Computed values

| formula | symmetry | theory | result |
|---|---|---|---|
| Ba$_2$IrGaN | #123 | r2SCAN+rVV10 | Ba 5d PDOS at E$_F$ (states/eV/Ba atom) 0.31; Ir 5d PDOS at E$_F$ (states/eV/Ir atom) 0.44; Ga 4s PDOS at E$_F$ (states/eV/Ga atom) 0.051; Ga 4p PDOS at E$_F$ (states/eV/Ga atom) 0.79; N 2p PDOS at E$_F$ (states/eV/N atom) 0.19 |
| Nb₅ZnB₂ | I4/mcm | DFT (r2SCAN) | Nb 4d PDOS at E$_F$ (states/eV/Nb atom) 0.74; Zn 3d PDOS at E$_F$ (states/eV/Zn atom) 0.049; B 2p PDOS at E$_F$ (states/eV/B atom) 0.15 |
| Ca2RuSn2 | C2/m | DFT (r2SCAN) | Ca 3d PDOS at E$_F$ (states/eV/Ca atom) 0.38; Ru 4d PDOS at E$_F$ (states/eV/Ru atom) 1.26; Sn 5s PDOS at E$_F$ (states/eV/Sn atom) 0.029; Sn 5p PDOS at E$_F$ (states/eV/Sn atom) 0.49 |
| BaBi3Sb | P-1 | r2SCAN+rVV10 | Ba 5d PDOS at E$_F$ (states/eV/Ba atom) 0.22; Bi 6s PDOS at E$_F$ (states/eV/Bi atom) 0.031; Bi 6p PDOS at E$_F$ (states/eV/Bi atom) 0.37; Sb 5s PDOS at E$_F$ (states/eV/Sb atom) 0.027; Sb 5p PDOS at E$_F$ (states/eV/Sb atom) 0.33 |
| La$_2$Au$_{17}$ | #166 | DFT (r2SCAN) | La 5d PDOS at E$_F$ (states/eV/La atom) 0.74; La 4f PDOS at E$_F$ (states/eV/La atom) 0.13; Au 5d PDOS at E$_F$ (states/eV/Au atom) 0.10 |
| SnMo6S8 | R-3 | DFT (r2SCAN) | Sn 5s PDOS at E$_F$ (states/eV/Sn atom) 0.081; Sn 5p PDOS at E$_F$ (states/eV/Sn atom) 0.18; Mo 4d PDOS at E$_F$ (states/eV/Mo atom) 1.15; S 3p PDOS at E$_F$ (states/eV/S atom) 0.35 |
| HfMnAl2 | Cmcm | DFT (r2SCAN) | Hf 5d PDOS at E$_F$ (states/eV/Hf atom) 0.36; Mn 3d PDOS at E$_F$ (states/eV/Mn atom) 0.39; Al 3p PDOS at E$_F$ (states/eV/Al atom) 0.089 |
| ScRuSn$_2$ | #139 | DFT (r2SCAN) | Sc 3d PDOS at E$_F$ (states/eV/Sc atom) 0.35; Ru 4d PDOS at E$_F$ (states/eV/Ru atom) 0.37; Sn 5s PDOS at E$_F$ (states/eV/Sn atom) 0.076; Sn 5p PDOS at E$_F$ (states/eV/Sn atom) 0.29 |